Q: What does r²SCAN give for a neutral Pb vacancy in Pb15TiO17 (Pmm2) (Pb-rich)?
A: The formation energy is 4.14 eV.

Q: What does G₀W₀@r2SCAN (with r2SCAN's spin-orbit coupling added) give for ScSbS3 (Pnma)?
A: The theoretical minimum direct band gap (G0W0+SOC) is 2.38 eV and the theoretical G₀W₀+SOC gap difference Eg(direct) − Eg(fundamental) is 0.10 eV.